Simulation summary

At the optB88-vdW//rev-vdW-DF2 level, the reaction Ir(CH2CHCHCH2)(Cp)* + O* → Ir(CH2CHCHCH2)* + cyclo[CH(O)CHCHCHCH]* on Ir(211) (remark: the same calculation in rev-vdW-DF2 missed its lab check; the path may rise further; a lower minimum lies just before the saddle; only an estimate, as no saddle converged) shows an activation barrier from the separately adsorbed reactants of 2.26 eV.
According to RPBE//rev-vdW-DF2, the reaction Rh(acac)(cod)* + O* → Rh(cod)* + CH3C(O)2CHC(CH3)O* on Rh(211) (acac: acetylacetonate, cod: 1,5-cyclooctadiene) (remark: the path may rise further; a lower path, on which other bonds change too, may exist; the barrier may be far too high, as the path may not begin at the reactant's lowest pose; only an estimate, as no saddle converged) has an activation barrier from the separately adsorbed reactants of 1.37 eV.
At the RPBE//rev-vdW-DF2 level, *Hf(NH2)Cl + *H → *Hf(NH2) + *HCl on the mixed Hf/N-terminated HfN(100) surface (remark: the saddle is only one stage's, and another may be higher; freeing the products takes more than this barrier; DFT didn't follow the whole path; a reactant or product has no intact minimum) shows an activation barrier from the separately adsorbed reactants of 3.52 eV.
At the optB88-vdW//rev-vdW-DF2 level, Ni(tmeda)Cl2* + Al(CH3)3* -> Ni(tmeda)Cl* + Al(CH3)3Cl* on the Al-terminated (100) surface of NiAl (tmeda: tetramethylethylenediamine) (remark: the same calculation in rev-vdW-DF2 missed its lab check; the barrier may be far too high, as the path may not begin at the reactant's lowest pose; only an estimate, as no saddle converged) shows an activation barrier from the separately adsorbed reactants of 0.29 eV.
At the rev-vdW-DF2 level, the reaction Zr(CH3CH(CH2)CH3)Cp2Cl* + H* → ZrCp2Cl* + CH3CH(CH3)CH3* on Al-terminated D023-ZrAl3(110) (remark: this method missed its lab check; the saddle is only one stage's, and another may be higher; DFT didn't follow the whole path) shows an activation barrier from the separately adsorbed reactants of 1.31 eV.
According to optB88-vdW//rev-vdW-DF2, the reaction MoH2(EtCp)2* + H* → MoH2(EtCp)* + EtCpH* on Mo(110) precovered with 9.1 H per nm² (1.75 nm² cell, EtCpH: 1-ethylcyclopentadiene) (remark: the same calculation in rev-vdW-DF2 missed its lab check on clean surfaces' barriers; an adsorbate's ring lies on the surface, and has nearly left its metal; the barrier may be too low, as DFT didn't follow the whole path; DFT didn't follow the whole path) has an activation barrier from the separately adsorbed reactants of 2.85 eV.
At the RPBE//rev-vdW-DF2 level, MoCl5* + H* → MoCl4* + HCl* on Mo/Si-terminated tetragonal MoSi2(110) (remark: the saddle is only one stage's, and another may be higher; DFT didn't follow the whole path) shows an activation barrier from the separately adsorbed reactants of 1.75 eV.
According to rev-vdW-DF2, the reaction Cu(CH3CH(CH2)CH3)* + H* → Cu* + CH3CH(CH3)CH3* on Al/Cu-terminated η2-CuAl(001) (axes b < c < a) (remark: this method missed its lab check; a lower minimum lies just before the saddle) has an activation barrier from the separately adsorbed reactants of 1.09 eV.
At the rev-vdW-DF2 level, oxygen-assisted activation HCl* + O* → OH* + Cl* on Ru(0001) precovered with 9.8 O per nm² (1.02 nm² cell) (remark: this method missed its lab check on clean surfaces' barriers) shows an activation barrier from the separately adsorbed reactants of 0.09 eV and a reverse activation barrier from the separately adsorbed products of 0.78 eV.
According to optB88-vdW//rev-vdW-DF2, the reaction of Co(CH2CHCH2)* with H* forming Co* and CH3CHCH2* on Co/Si-terminated CoSi2(110) (remark: the same calculation in rev-vdW-DF2 missed its lab check; the saddle is only one stage's, and another may be higher; DFT didn't follow the whole path) has an activation barrier from the separately adsorbed reactants of 0.66 eV.
According to rev-vdW-DF2, the reaction Co(tmeda)* + O* → Co(CH3N(CH3)CH2CHN(CH3)CH3)* + OH* on Co(0001) (tmeda: tetramethylethylenediamine) (remark: this method missed its lab check) has an activation barrier from the separately adsorbed reactants of 1.80 eV.